Calculated properties

Formula  Symmetry  Method  net magnetization [μB/atom]
Ge1 Na3 S3  R-3, rhombohedral  r²SCAN+rVV10  0.00